DFT results

tetragonal intermetallic MgZr2Au (P4mm, No. 99) was studied in rSCAN (remark: doubtful: it includes the strain energy of another functional's geometry), where its formation energy equals -0.35 eV/atom.
orthorhombic intermetallic TiTaWAl (Pmmm, No. 47) was studied in DFT-LDA, where its formation energy equals -0.14 eV/atom.